Calculated properties

Calculations on the 2D heterostructure SnS/GaSe with r2SCAN+rVV10 with HSE06 band edges (remark: this method failed a lab check: barrier for holes) yield a valence-band offset (GaSe minus SnS) of -1.271 eV.
With r2SCAN, we obtain for the a-HfSiO4–crystalline CdMo interface, interfacial oxygen 4.5 nm⁻² (remark: a learned potential made the glass; this method failed its lab check) an effective gate work function φm,eff of 4.752 eV.